DFT results

Q: What does PBEsol give for ordered Mg0.6Zn0.4Se (I4/mmm)?
A: The formation energy is -0.91 eV/atom.

Task: estimate the PBE result for Ge3As4 (Fd-3m).
Answer: formation energy 0.24 eV/atom

Task: estimate the PBEsol result for Ga7N2P3As2 (Cm).
Answer: formation energy -0.28 eV/atom

Q: What does SevenNet-0 (machine-learned potential) give for WSiC2 (P-4m2)?
A: The formation energy is 0.22 eV/atom.

Q: What does PET-OMat-S (machine-learned potential) give for LuAlN2 (I41/amd)?
A: The formation energy is -1.41 eV/atom.

Q: What does PET-MAD-S 1.6 (machine-learned potential) give for an isolated sheet of TiSeTe?
A: The formation energy is -0.94 eV/atom.

Task: estimate the PET-OMat-S (machine-learned potential) result for SiSn (P-3m1).
Answer: formation energy 0.25 eV/atom

Q: What does PBEsol give for Hf2RuNb2N5 (R3m)?
A: The formation energy is -1.22 eV/atom.

Q: What does LDA give for NaMgBO3 (C2/c) (remark: doubtful: it includes the strain energy of another functional's geometry)?
A: The formation energy is -2.68 eV/atom.

Q: What does r2SCAN give for Nb5Mn5Si6 (P31m) (remark: doubtful)?
A: The formation energy is -0.45 eV/atom.

Q: What does PBE+D3(BJ) give for ordered FeSe0.25Te0.75 (P4mm)?
A: The formation energy is -0.11 eV/atom.

Task: estimate the PBEsol result for KCuVN2 (P-4m2).
Answer: formation energy -0.36 eV/atom

Q: What does rSCAN give for ZrTiMoN3 (P3m1) (remark: doubtful: it includes the strain energy of another functional's geometry)?
A: The formation energy is -1.36 eV/atom.

Task: estimate the PET-OMat-S+D3(BJ) (machine-learned potential) result for SnPtS4 (C2/m).
Answer: formation energy -0.51 eV/atom

Task: estimate the r2SCAN result for BaCaTi2O6 (Fm-3m).
Answer: formation energy -3.37 eV/atom

Task: estimate the r2SCAN result for TaSbS5 (I4mm).
Answer: formation energy -0.23 eV/atom

Q: What does LDA give for La2FeO4 (I4/mmm) (remark: doubtful: it includes the strain energy of another functional's geometry)?
A: The formation energy is -3.05 eV/atom.

Q: What does r2SCAN+D3(BJ) give for Ta2I2F11 (C2)?
A: The formation energy is -2.92 eV/atom.

Q: What does r2SCAN+rVV10 give for W3AlC2 (P6_3/mmc) (remark: doubtful: it includes the strain energy of another functional's geometry)?
A: The formation energy is 0.14 eV/atom.

Task: estimate the SevenNet-0 (machine-learned potential) result for FeCoB2 (Pmc2_1).
Answer: formation energy -0.42 eV/atom

Task: estimate the PET-OMAD-S (machine-learned potential) result for Ge3C (Cm).
Answer: formation energy 0.48 eV/atom

Q: What does PBE give for ordered Si0.5Ge0.5 (P3m1)?
A: The formation energy is 0.02 eV/atom.

Q: What does PBE give for chalcopyrite CdSnAs2 (I-42d) (remark: doubtful: it includes the strain energy of another functional's geometry)?
A: The formation energy is -0.12 eV/atom.
In the lab, it shows a formation enthalpy of -60.7 kJ/mol.

Q: What does r2SCAN give for SrPbTi2O6 (Pmn21)?
A: The formation energy is -3.00 eV/atom.

Q: What does PBEsol give for Sn4S5Se3 (Cm)?
A: The formation energy is -0.39 eV/atom.

Q: What does SevenNet-0 (machine-learned potential) give for HfZrTi2O8 (C2/m)?
A: The formation energy is -3.13 eV/atom.

Task: estimate the PBE result for LuTiO2S (P4/mmm).
Answer: formation energy -2.27 eV/atom

Task: estimate the SevenNet-l3i5 (machine-learned potential) result for PtCdSi (F-43m).
Answer: formation energy -0.17 eV/atom

Task: estimate the rSCAN result for CuCo5Te8 (F-43m) (remark: doubtful: it includes the strain energy of another functional's geometry).
Answer: formation energy -0.12 eV/atom

Task: estimate the LDA result for CrNbN2 (R-3m) (remark: doubtful: it includes the strain energy of another functional's geometry).
Answer: formation energy -1.29 eV/atom

Q: What does LDA give for AlGeSiO6 (P2)?
A: The formation energy is -2.42 eV/atom.

Q: What does MS2 give for ordered Si0.5Ge0.5O2 (F-43m) (remark: doubtful: it includes the strain energy of another functional's geometry)?
A: The formation energy is -2.19 eV/atom.